DFT results

orthorhombic Ti$_{3}$Au$_{2}$Ga$_{3}$ (space group Immm); r2SCAN; resistivity times mean free path along worst axis 25.6 ×10⁻¹⁶ Ω m²